* LiAuCu (Imma): PET-MAD-S 1.6 (machine-learned potential) lowest Γ-point phonon frequency excluding acoustic modes (imaginary reported as negative) 57.78 cm-1
* BVCSn (P3m1): PET-OMat-S (machine-learned potential) lowest Γ-point phonon frequency excluding acoustic modes (imaginary reported as negative) 66.42 cm-1
* hcp Mg: DFT-PBEsol lowest Γ-point phonon frequency excluding acoustic modes (imaginary reported as negative) 131.9 cm-1
* ordered Ge0.75Si0.25O2 (R-3), +2.4% (0001) biaxial strain: DFT-PBEsol lowest Γ-point phonon frequency excluding acoustic modes (imaginary reported as negative) 175.8 cm-1
* FeNiPBr, atomically thin sheet, in-plane uniaxial ε = +1.6%, ⊥ shortest lattice translation, other dimensions kept constant: PET-OMat-S (machine-learned potential) lowest Γ-point phonon frequency excluding acoustic modes (imaginary reported as negative) 91.89 cm-1
* ordered Ga0.5Al0.5P0.25Sb0.75 (R3m): MACE-MPA-0 (machine-learned potential) lowest Γ-point phonon frequency excluding acoustic modes (imaginary reported as negative) 41.70 cm-1
* CuAlNF (P3m1): BLYP lowest Γ-point phonon frequency excluding acoustic modes (imaginary reported as negative) -64.86 cm-1
* ordered Cd0.5Zn0.5O (R3m), (0001) biaxial strain, ε_∥ = +2%, ε_⊥ = 0: DFT-PBEsol lowest Γ-point phonon frequency excluding acoustic modes (imaginary reported as negative) 48.02 cm-1